Computed values

Si(100)-(2×1):H,OH with one of each on every dimer and all OH along the same edge of the row, S atom (in O2S; bonded to 2 O) of reacted SO2 (inserted into a surface Si-Si bond), θ = 0.85 nm⁻² by r²SCAN ΔSCF on r²SCAN+rVV10 geometries (remark: not checked against measurements; the surface is metastable, as it has a lower form; other products may be lower) => initial-state term of ΔE_B(S 2p3/2) relative to S attached to 2 O in SO₂ gas -2.32 eV